According to vdW-DF-cx, AuGaBi$_2$ (P4/mmm) (remark: doubtful) has an average DOS within approximately ±0.2 eV of the Fermi level of 0.445 states/eV per atom and a Fermi velocity averaged over the Fermi surface of 9.842 10⁵ m/s. According to DFT-PBE, Ga3P2As (C222) has a cell volume per atom of 21.8 Å³ per atom. At the DFT-r2SCAN level, SnGe$_2$O$_6$ (C2) (biaxial ε$_∥$ = +2.4%, (001) plane) shows a calculated E$_g$^dir of 3.371 eV. According to vdW-DF, Pt2Si (I4/mmm) (+2.4% biaxial strain in the (110) plane) has an average DOS within approximately ±0.2 eV of the Fermi level of 0.273 states/eV per atom, a Fermi velocity averaged over the Fermi surface of 10.10 10⁵ m/s, an E(ε) − E(0) of 20.96 meV per atom and an average of the two in-plane principal stresses (tension taken as positive) of 7.853 GPa. According to DFT-PBE, Hf$_2$ZrNbO$_8$ (Pmm2) (uniaxial strain ∥ [100]: +2%) (remark: doubtful) has an average DOS within approximately ±0.4 eV of the Fermi level of 0.257 states/eV per atom. According to PBE+D3(BJ), ZnHgI$_4$ (P$\bar{4}$m2) (+2.4% biaxial (001) strain at constant perpendicular cell length) has a calculated E$_g$^dir of 1.518 eV. According to revTPSS, Mg4SnGeSi2N8 (P1) (remark: doubtful) has a direction-averaged hole mass m$_h$ (harmonic mean) of 1.968 m_0. According to PET-MAD-S 1.6+D3(BJ) (machine-learned potential), Li$_2$InBiS$_4$ (C2/m) has a cell volume per atom of 19.6 Å³ per atom.